When neutral Geᵢ in GaBaGeH in No. 156 (36-atom cell, from the pure elements) is calculated with HSE06 (remark: doubtful: it includes the strain energy of another functional's geometry), the defect formation enthalpy ΔHf is 4.09 eV.

We ran LDA on K(Li) in CdLiRb₂F₆ in No. 225 (1 in 4) and found that its DOS within ~0.4 eV of EF is 0.634 states/eV per atom.

When ordered CdAl₀.₅Ga₀.₅AsS in No. 6 is calculated with B1WC (remark: doubtful: it includes the strain energy of another functional's geometry), the enthalpy of mixing ΔH_mix from the R3m end members CdGaAsS and CdAlAsS is 0.875 meV/atom.

When W₃NbSe₅Te₃ in No. 8 is calculated with r2SCAN+rVV10, the lattice constant a is 27.53 Å, the cell length b is 3.428 Å and the lattice parameter c is 5.942 Å.